First-principles data

| formula | space group | functional | total magnetic moment per atom [μB/atom] |
|---|---|---|---|
| C24H20CuN14O6 | P-1 | r2SCAN+rVV10 | 0.0 |
| FeOSe | P2$_1$/c, no. 14 | DFT (r2SCAN) | 0.0 |
| BaCa$_{14}$La | P4/mmm, no. 123 | DFT (r2SCAN) | 0.0 |
| Ba$_2$CaLa | P4mm, no. 99 | DFT (r2SCAN) | 0.2 |